Calculated properties

Al (space group Immm); r2SCAN meta-GGA; D(E) averaged from about 0.4 eV below to about 0.4 eV above E_F: 0.387 states/eV per atom